Simulation summary

1. Si self-diffusion along the Σ3 (111)[1-10] symmetric tilt grain boundary in diamond-cubic Si, defect charge state 0: PBEsol (remark: not checked against measurements; a filled level lies in the conduction band, so the defect's own charge may not be the cell's) migration barrier of the Si self-interstitial (along [1-10]) 0.14 eV, migration barrier of the Si self-interstitial (along [11-2]) 0.14 eV